## θ-Al2O3 (space group C2/m), vacancy of O next to interstitial H, charge 0, spin 1/2, on the O site with 3 Al at a mean 1.79 Å, about Cs symmetry, nucleus: Al with 3 O at 1.76 to 1.80 Å and 1 H at 1.93 Å, with the most spin, mean of 2 alike
PBEsol on HSE06 geometries results
remark: this charge is never the stable one
aluminum-27 nuclear quadrupole coupling eQV_zz/h: 13.6 MHz
spin density integrated over the atom's Voronoi cell: 0.227 electrons

## α-cristobalite SiO2(101) with 4.9 single silanols per nm², band of the O-H stretch of hydrogen-bonded OH bonded to Hf and Si (one mode per cell) at the reacting site before the step O-HfBr3* + H2S → O-HfBr2(SH)* + HBr (earlier: HfBr4 binds at O-H and loses Br as HBr), 1.6 nm² cell
HSE06-D3(BJ) results
remark: not checked against measurements
infrared band strength per cell for out-of-plane polarisation: 0.0 km/mol

## a-In-Zn-O (cation ratio In:Zn = 1:1), O atom (bonded to 2 In and 2 Zn; 3.60 Å from the defect) at an O vacancy (charge 0; the missing O was bonded to 1 In and 2 Zn; nearest metals Zn at 1.7 Å, In at 1.8 Å, Zn at 2.3 Å, Zn at 3.4 Å and Zn at 3.5 Å)
LAK on r²SCAN geometries results
remark: such values missed their lab check; a learned potential made the glass; the structure isn't a minimum in HSE06
C_Q (e²qQ/h) of ¹⁷O: -1.64 MHz

## iPrOH adsorbed on bare bixbyite In2O3(111), coverage 0.56 per nm², intact
r²SCAN+rVV10 results
shortest bond length between an O atom of the adsorbate and an In atom of the surface: 2.39 Å
shortest O-H···O hydrogen bond length, from the adsorbate's H to the acceptor: 1.77 Å
largest O-H bond length change, adsorbed minus free molecule: 0.035 Å
largest C-O bond length change, adsorbed minus free molecule: 0.017 Å